First-principles data

Task: estimate the SevenNet-l3i5 (machine-learned potential) result for a substitutional aluminum impurity at the tin site in Pd-Sn compound Pd2Sn in Pnma, No. 62 (1 of 8 replaced).
Answer: energy of substitution -0.8 eV